First-principles data

Compound	Symmetry	Functional	Result
scandium tantalum carbide (ScTa4C5)	R-3m	r2SCAN meta-GGA	mean atomic volume 11.3 A^3/atom
molybdenum boride (Mo3B)	Cmcm	r2SCAN meta-GGA	NN Mo–B separation 2.30 Å
ScPt2Ga	P63/mmc	r2SCAN meta-GGA	Im ε_inter at ħω = 3 eV 14; Im ε_inter at ħω = 5 eV 7.2
rhodium palladium antimonide (RhPd3Sb2)	C2/m	r2SCAN meta-GGA	L* (CIELAB colour) 83; a* 0.00; CIELAB b* 3; C* value in CIELAB color space 3
MgAl intermetallic	P4/mmm	r2SCAN meta-GGA	formation energy 0.01 eV per atom
Ba2Cu2Zn3 intermetallic	C2/m	r2SCAN meta-GGA	partial DOS of Ba 5d states at E_F per eV and Ba atom 1.06; partial DOS of Cu 3d states at E_F per eV and Cu atom 0.088; partial DOS of Zn 3d states at E_F per eV and Zn atom 0.007
gold ruthenium fluoride (Au2RuF8)	P-1	HSE06 hybrid DFT	calculated minimum direct energy gap 0.39 eV
Y2Ni3CuAl4 intermetallic	P-4m2	r2SCAN meta-GGA	shear elastic modulus 26.7 GPa; Young's modulus E 74.1 GPa; Poisson's ratio 0.39; calculated density 5.30 g/cm³; K 112 GPa; universal anisotropy index (5G_V/G_R + K_V/K_R − 6) 0.77
Ni2Cu2Zn3 intermetallic	Cmmm	r2SCAN meta-GGA	EFG V_zz (Ni) 3.59 ×10²¹ V/m²; Ni quadrupolar asymmetry parameter η_Q 0.06; magnitude of the Ni quadrupole coupling constant 14.1 MHz; highest ν_NQR(Ni) 7.03 MHz; EFG V_zz (Cu) -1.99 ×10²¹ V/m²; Cu quadrupolar asymmetry parameter η_Q 0.01
Ti5GeSb3	P63/mcm	r2SCAN meta-GGA	real permittivity ε′ at 633 nm 2.7; imaginary part of the dielectric constant at a wavelength of 633 nm 16
MgRhPdZn intermetallic	F-43m	r2SCAN meta-GGA	unscreened Drude plasma energy 5.56 eV; lowest volume plasmon energy E_p 15.29 eV; −ε′/ε″ (633 nm) 0.21; total solar absorptance of an opaque surface 40 %; luminous transmittance of a 10 nm thick film 26 %; average interband ε₂ between 800 and 2500 nm 20
MnNi3Ga2	P4/mmm	r2SCAN meta-GGA	largest local spin moment inside an integration sphere 3.75 μ_B